Calculated properties

We ran r²SCAN on HSE06 geometries on the point defect Pd$_\text{Si}$ in beta-trisilicon tetranitride (spin-3/2 center with charge -1, near-Cs symmetry) (remark: the ground state is unsure) and found that its combined contribution of all nitrogen atoms to the net spin magnetisation is 1.39 electrons, its combined contribution of all palladium atoms to the net spin magnetisation is 1.48 electrons and its combined contribution of all silicon atoms to the net spin magnetisation is 0.13 electrons.